First-principles data

According to DFT (LDA), YTlBr4 (space group Cmmm, orthorhombic) has an average electron effective mass of 0.73 m_e.